[rev-vdW-DF2] SiBrI3* → SiI3* + Br* on the Si-terminated (10-11) surface of hexagonal MoSi2 (remark: not checked against measurements; the surface itself rearranges; an adsorbate has partly split): reaction energy relative to isolated adsorbed species, without coadsorbate interactions = -1.60 eV
[PBEsol at r2SCAN's lattice] rutile SnO2 [P42/mnm], In on Sn's site next to N on O's site, charge +4, C1 symmetry, local vibrational mode: the 2nd highest of 4, mainly a stretch of O-N (remark: its lab check passed, but had no case like this): harmonic wavenumber = 1152 cm^-1
[r²SCAN] amorphous In-Ga mixed oxide with a molar In-to-Ga ratio of 3:1, 18 Ga atoms, defect-free quenched configuration #8 (remark: such values missed their lab check; a learned potential made the glass): mean absolute ⁷¹Ga NQCC (C_Q) over all Ga nuclei = 18.3 MHz, average absolute nuclear quadrupole coupling constant (C_Q) of ⁷¹Ga for the 8 sites with 4-fold oxygen coordination = 20.6 MHz, average absolute nuclear quadrupole coupling constant (C_Q) of ⁷¹Ga for the 9 sites with 5-fold oxygen coordination = 16.0 MHz
[HSE06 ΔSCF] SiO2 on Si(001), O atom (bonded to 1 P at 1.64 Å and 1 Si at 1.64 Å with an angle of 152°; bonded to the added P; 0.7 Å into the Si from the interface) at a Si dangling bond (backed by two Si and one O) with P in place of the Si (charge 0; 1.1 Å into the Si from the interface) in a stack (remark: atoms' shifts narrowly missed their lab check; one small model of the interface; includes this model's interface dipole): O 1s XPS peak shift toward higher binding energy from the average position inside the amorphous SiO2 before the defect is introduced = -1.28 eV